rhombohedral ZnInGaO$_{4}$ (indium gallium zinc oxide) in R3m, No. 160, Fe replacing Ga, ordered structure, neutral defect with 5 unpaired electrons, defect concentration 1×10²⁰ cm⁻³, T = 300 K, RTA
functional: HSE06 (partly with r2SCAN force constants) + T-matrix and Boltzmann transport
remark: the same calculation in r2SCAN missed its lab check; leaves out scattering by the defect's spin or reorientation; the real, disordered material conducts heat much less well
ν at 50% cumulative κ$_{L}$: 1.9 THz
mean free path below which phonons carry 50% of the heat: 170 nm

amorphous SiO$_{2}$ with 4.1 OH per 100 Å² of surface, reaction O-H* + MoO2Cl2 → O-MoO2Cl* + HCl at a full inhibitor layer of pyridine (bound by pyridine → pyridine*; 2.1 per nm²), surface cell area 1.45 nm², p = 10 Pa
functional: transition-state theory on optB88-vdW//r2SCAN+rVV10
remark: not checked against measurements; one patch of a glass that a learned potential made; the slab has a lower form; with estimated vibrations
lg(r$_{net}$ / s⁻¹) per site, competing pathways excluded, T = 250 °C: 1.0
lg(r$_{net}$ / s⁻¹) per site, competing pathways excluded, T = 400 °C: 0.7
lg(r$_{net}$ / s⁻¹) per site, competing pathways excluded, T = 550 °C: 0.6

Si$_{2}$H$_{6}$ on clean monoclinic HfO$_{2}$($\bar{1}$11), coverage 0.76 per nm², reacted: split into SiH3 (on O) and SiH3 (on Hf), 1 Si-Si bond opened
functional: ωB97M-V//r2SCAN+rVV10
remark: not checked against measurements; other products may be lower
E$_{ads}$ for reactive adsorption from the gas phase (negative if exothermic): -1.61 eV

bare Ru(0001) surface, reaction HfI4 → HfI3* + I* at a full inhibitor layer of trimethoxy(propyl)silane (bound by Si(nPr)(OMe)3 → SiC6H15O3* + ½ H2; 1.9 per nm²), surface cell area 1.57 nm², p = 10 Pa
functional: transition-state theory on rev-vdW-DF2//r2SCAN+rVV10
remark: not checked against measurements; from a constrained structure, not a true saddle; other bonds change too; the inhibitors move aside, over an unknown barrier; the top may be a constrained point on the way into the layer; with estimated vibrations
log10 of the backward rate constant (s⁻¹) at 250 °C: -9.6